hybrid DFT (HSE06) gives a 2D sheet of In<sub>2</sub>Ga<sub>2</sub>Te<sub>2</sub>SeS an electron affinity of 4.05 eV.

HSE06@PBE gives the trigonal indium aluminum arsenide InAl<sub>2</sub>As<sub>3</sub>(11-20) surface (P3m1, #156) (thickness t = 8.2 Å) an electron affinity of 3.84 eV.

DFT (PBEsol) predicts that the (11-20) Al2GaInP4 surface (No. 160) (7.9 Å thick layer) has an electron affinity of 4.27 eV.

AM05 gives the (010) surface of ZnSiPAs (Cc) (3.9 Å film) an electron affinity of 4.17 eV.

PBE+D3(BJ) gives the (100) surface of AlGa2N3 (Imm2) (9.5 Å film) an electron affinity of 3.73 eV.

HSE06@PBE predicts that the monoclinic GeSi<sub>2</sub>N<sub>4</sub>(010) surface (P2<sub>1</sub>/m, #11) (thickness t = 4.4 Å) has an electron affinity of 4.86 eV.

DFT (r2SCAN) predicts that the monoclinic Sn<sub>2</sub>GeSi(110) surface (C2/m, #12) (12.2 Å film with H-terminated surfaces) has an electron affinity of 3.83 eV.

HSE06@PBE predicts that neutral Mo<sub>Se</sub> in a sheet of molybdenum selenide MoSe<sub>2</sub> (supercell of 36 atoms at an in-plane biaxial strain of -1%) (remark: doubtful) has an electron affinity of 3.82 eV.

HSE06@PBE gives the theta-Al<sub>2</sub>O<sub>3</sub>(100) surface (thickness t = 22.9 Å) an electron affinity of 1.99 eV. Experimentally, Al2O3 (phase not stated) has an electron affinity of 1.92 eV.

DFT (PBEsol) predicts that the (11-20) surface of rhombohedral Sb (R-3m) (6.5 Å film) has an electron affinity of 4.46 eV.

PW91 gives a 2D sheet of WSSe (remark: doubtful) an electron affinity of 3.85 eV.

DFT (PBE) gives the tetragonal magnesium hafnium nitride MgHfN<sub>2</sub>(110) surface (I-42d, #122) (thickness t = 5.1 Å) an electron affinity of 2.69 eV.

DFT (PBEsol) gives the (001) surface of rutile GeO2 (P42/mnm) (4.3 Å film) an electron affinity of 6.24 eV.

r2SCAN+rVV10 predicts that the diamond cubic Sn(110) surface (4.7 Å film with H-terminated surfaces) has an electron affinity of 3.60 eV.

r2SCAN+rVV10 gives a sheet of Sc2Te3 an electron affinity of 4.78 eV.

HSE06@PBE predicts that a 2D sheet of Pb<sub>2</sub>Sn<sub>2</sub>S<sub>3</sub>O has an electron affinity of 2.33 eV.